First-principles data

Q: What does PBE give for GeSi$_{4}$C$_{5}$ (P3m1, no. 156) (cell parameters taken from SnSi$_{4}$C$_{5}$)?
A: The shear modulus (VRH average) is 161.7 GPa, the Young's modulus (Voigt–Reuss–Hill average) is 358.6 GPa, the elastic stiffness constant C$_{11}$ is 393.4 GPa, the elastic stiffness constant C$_{12}$ is 52.78 GPa and the elastic stiffness constant C$_{13}$ is 16.29 GPa.

Q: What does r2SCAN give for SrZn$_{2}$N$_{2}$ (P2/m, no. 10)?
A: The shortest Sr nearest-neighbour distance is 2.652 angstrom and the maximum distance from Sr to its first-shell neighbors is 3.425 angstrom.

Task: estimate the PBEsol result for ZrSi3C2Ge2 (R3m) (at 12 GPa).
Answer: density of states within about 0.2 eV of the Fermi energy 0.347 states/eV per atom

Task: estimate the PET-OMAD-S (machine-learned potential) result for Ta$_{3}$Mg (Pm$\bar{3}$n, no. 223).
Answer: formation energy 0.30 eV/atom

Task: estimate the PBE result for LuCoNi$_{4}$Pb (Pnma, no. 62).
Answer: average volume per atom 14.5 Å^3/atom

Q: What does vdW-DF-C09 give for 2H-SiGe (-4.5% strain along [11$\bar{2}$0], no Poisson relaxation)?
A: The strain energy per atom is 23.73 meV per atom and the uniaxial stress σ (positive in tension) is -8.027 GPa.

Q: What does r2SCAN give for NaMnVF$_{6}$ (P4$_{2}$nm, no. 102) (under biaxial strain of -0.5% in the (001) plane)?
A: The unit-cell edge length a is 4.824 angstrom, the unit cell dimension c is 9.747 angstrom, the volumetric mass density is 3.557 g/cc, the average distance from each atom to its closest neighbor is 1.989 angstrom, the shortest F nearest-neighbour distance is 1.930 angstrom and the maximum distance from F to its first-shell neighbors is 2.484 angstrom.

Q: What does CHGNet 0.3.0 (machine-learned potential) give for KCdI$_{3}$ (Pm$\bar{3}$m, no. 221) (under 2 GPa)?
A: The average volume per atom is 39.8 Å^3/atom.

Q: What does SevenNet-l3i5 (machine-learned potential) give for YAl$_{2}$GaO$_{6}$ (R3, no. 146)?
A: The average volume per atom is 10.4 Å^3/atom.

Task: estimate the LDA result for CuBiAsCl (R3m, no. 160) (under 1 GPa).
Answer: computed direct band gap 0.650 eV

Q: What does PBE give for Pt$_{2}$Pd$_{2}$GeSi$_{3}$ (Pm, no. 6)?
A: The average volume per atom is 15.7 Å^3/atom.

Q: What does PBEsol give for TiTaC$_{2}$ (R$\bar{3}$m, no. 166)?
A: The density of states within about 0.2 eV of the Fermi energy is 0.294 states/eV per atom and the mean Fermi speed is 6.831 10⁵ m/s.

Q: What does PBE give for Ga$_{7}$AlSb$_{8}$ (P3m1, no. 156) (remark: doubtful: it includes the strain energy of another functional's geometry)?
A: The formation energy is -0.15 eV/atom.

Task: estimate the PBEsol result for Rb$_{4}$GaVF$_{12}$ (P$\bar{3}$m1, no. 164) (remark: doubtful).
Answer: ε$_{s}$ 6.8

Task: estimate the PET-MAD-S 1.6+D3(BJ) (machine-learned potential) result for NaSbF$_{4}$ (R$\bar{3}$m, no. 166).
Answer: compression modulus 59 GPa

Q: What does PBE give for In$_{7}$GaP$_{4}$As$_{4}$ (Pmm2, no. 25)?
A: The maximum distance from As to its first-shell neighbors is 2.666 angstrom.